Calculated properties

Within ωB97M-V//ωB97X-D3(BJ), removal of one neutral NCO fragment from the free AsH2(NCO)⁻ ion to leave AsH2⁻ (remark: not checked against measurements) is found to have a dissociation energy at 0 K of 2.64 eV.

Within ωB97M-V//ωB97X-D3(BJ), the gas-phase dissociation RhCp(OH2)⁻ (in loosely held pieces) → Rh(OH2)⁻ (as loosely held pieces) + Cp (remark: not checked against measurements) is found to have a dissociation energy at 0 K of 2.78 eV.

Within ωB97M-V//ωB97X-D3(BJ), the gas-phase dissociation RhOF2⁺ → RhOF + F⁺ (remark: not checked against measurements; a ground state's spin is unsure) is found to have a dissociation energy at 0 K of 9.11 eV.

Within ωB97M-V//ωB97X-D3(BJ), the gas-phase dissociation IrMeCl3⁺ → IrMeCl2⁺ + Cl (remark: not checked against measurements; a ground state's spin is unsure) is found to have a dissociation energy at 0 K of 2.75 eV.

the gas-phase reaction Ge(SiH3)⁻ → Ge + SiH3⁻ was studied in ωB97M-V//ωB97X-D3(BJ) (remark: not checked against measurements; an atom's spin-orbit lowering may be too small), where its dissociation energy at 0 K equals 2.48 eV.

Within ωB97M-V//ωB97X-D3(BJ), the fragmentation of gaseous ReO3F⁺ to ReO3⁺ and a neutral F atom (remark: not checked against measurements) is found to have a dissociation energy at 0 K of 3.85 eV.

gas-phase fragmentation of the CuCl(PF3)⁻ anion to Cu(PF3)⁻ and atomic chlorine was studied in ωB97M-V//ωB97X-D3(BJ) (remark: not checked against measurements), where its dissociation energy at 0 K equals 4.66 eV.

the gas-phase dissociation HfMe(NMe2)2⁻ → HfMe(NMe2) + NMe2⁻ was studied in ωB97M-V//ωB97X-D3(BJ) (remark: not checked against measurements; the spin-orbit correction may lower a closed shell slightly too much), where its dissociation energy at 0 K equals 3.48 eV.

Within ωB97M-V//ωB97X-D3(BJ), the gas-phase dissociation iBu⁻ → iPr + CH2⁻ (parent molecule: isobutyl radical) (remark: not checked against measurements) is found to have a dissociation energy at 0 K of 3.50 eV.

Within ωB97M-V//ωB97X-D3(BJ), the gas-phase dissociation ZrCl(NH2)2⁺ → ZrCl(NH2)⁺ + NH2 (remark: not checked against measurements) is found to have a dissociation energy at 0 K of 4.66 eV.

gas-phase fragmentation of the MgHCl⁻ anion to MgH⁻ and atomic chlorine was studied in ωB97M-V//ωB97X-D3(BJ) (remark: not checked against measurements), where its dissociation energy at 0 K equals 4.52 eV.

the gas-phase dissociation ZnMe(GeH3)⁻ → ZnMe⁻ + GeH3 was studied in ωB97M-V//ωB97X-D3(BJ) (remark: not checked against measurements), where its dissociation energy at 0 K equals 2.11 eV.

gas-phase fragmentation of the TaOBr⁻ anion to TaBr⁻ and atomic oxygen was studied in ωB97M-V//ωB97X-D3(BJ) (remark: not checked against measurements), where its dissociation energy at 0 K equals 8.41 eV.

the gas-phase dissociation Ir(NMe2)⁻ → Ir + NMe2⁻ was studied in ωB97M-V//ωB97X-D3(BJ) (remark: not checked against measurements), where its dissociation energy at 0 K equals 3.09 eV.

the gas-phase dissociation ZrCp(NMe2)⁻ → ZrCp + NMe2⁻ was studied in ωB97M-V//ωB97X-D3(BJ) (remark: not checked against measurements; a ground state's spin is unsure), where its dissociation energy at 0 K equals 3.56 eV.

the gas-phase dissociation ZnCl(OEt)⁺ → ZnCl + OEt⁺ (rearranged) was studied in ωB97M-V//ωB97X-D3(BJ) (remark: not checked against measurements), where its dissociation energy at 0 K equals 0.25 eV.

Within ωB97M-V//ωB97X-D3(BJ), the gas-phase dissociation Ti(iPr)(OMe)3⁻ → Ti(OMe)3 + iPr⁻ (remark: not checked against measurements) is found to have a dissociation energy at 0 K of 2.73 eV.

the unimolecular decomposition of isolated Se(CF3)⁺ to CF3 and Se⁺ was studied in ωB97M-V//ωB97X-D3(BJ) (remark: not checked against measurements), where its dissociation energy at 0 K equals 2.43 eV.

gas-phase fragmentation of the SiCl2(NH2)2⁻ anion to SiCl(NH2)2⁻ and atomic chlorine was studied in ωB97M-V//ωB97X-D3(BJ) (remark: not checked against measurements; the ion is at best metastable), where its dissociation energy at 0 K equals 3.15 eV.

Within ωB97M-V//ωB97X-D3(BJ), the gas-phase dissociation HfBr2⁻ → HfBr⁻ + Br (remark: not checked against measurements) is found to have a dissociation energy at 0 K of 5.33 eV.

Within ωB97M-V//ωB97X-D3(BJ), the gas-phase dissociation MoCpCl(CO)⁺ → MoCp(CO)⁺ + Cl (remark: not checked against measurements; a ground state's spin is unsure) is found to have a dissociation energy at 0 K of 3.99 eV.

Within ωB97M-V//ωB97X-D3(BJ), the gas-phase dissociation SiH2(SMe)⁻ → SiH2 + SMe⁻ (remark: not checked against measurements) is found to have a dissociation energy at 0 K of 2.54 eV.

Within ωB97M-V//ωB97X-D3(BJ), removal of one neutral C2H4 fragment from the free GaBr3(C2H4)⁻ ion to leave GaBr3⁻ (remark: not checked against measurements) is found to have a dissociation energy at 0 K of 0.45 eV.

Within ωB97M-V//ωB97X-D3(BJ), the gas-phase dissociation Ti(OiPr)2⁺ → Ti(OiPr) + OiPr⁺ (rearranged) (remark: not checked against measurements; a ground state's spin is unsure) is found to have a dissociation energy at 0 K of 4.37 eV.

the gas-phase dissociation Ta(NtBu)Br2⁺ → Ta(NtBu)Br + Br⁺ was studied in ωB97M-V//ωB97X-D3(BJ) (remark: not checked against measurements; a ground state's spin is unsure; spin-contaminated), where its dissociation energy at 0 K equals 8.63 eV.

the gas-phase reaction TeOF2⁻ → TeOF + F⁻ was studied in ωB97M-V//ωB97X-D3(BJ) (remark: not checked against measurements), where its dissociation energy at 0 K equals 2.83 eV.

Within ωB97M-V//ωB97X-D3(BJ), the gas-phase dissociation SiMe3(OAc)⁺ → SiMe3 + OAc⁺ (rearranged) (remark: not checked against measurements) is found to have a dissociation energy at 0 K of 4.10 eV.

Within ωB97M-V//ωB97X-D3(BJ), the reaction TaHCl2⁺(g) → TaCl2(g) + H⁺(g) (remark: not checked against measurements; a ground state's spin is unsure) is found to have a dissociation energy at 0 K of 8.77 eV.

the fragmentation of gas-phase Al(GeH3)Cl2⁺ to GeH3⁺ and neutral AlCl2 was studied in ωB97M-V//ωB97X-D3(BJ) (remark: not checked against measurements), where its dissociation energy at 0 K equals 1.43 eV.

the gas-phase dissociation SbOBr3⁻ → SbBr3⁻ + O was studied in ωB97M-V//ωB97X-D3(BJ) (remark: not checked against measurements), where its dissociation energy at 0 K equals 3.43 eV.

Within ωB97M-V//ωB97X-D3(BJ), the fragmentation of gaseous GeF3Br⁺ to GeF2Br⁺ and a neutral F atom (remark: not checked against measurements) is found to have a dissociation energy at 0 K of 2.63 eV.

Within ωB97M-V//ωB97X-D3(BJ), the gas-phase dissociation Sn(O2CH)⁻ (rearranged) → Sn + O2CH⁻ (remark: not checked against measurements; an atom's spin-orbit lowering may be too small) is found to have a dissociation energy at 0 K of 1.58 eV.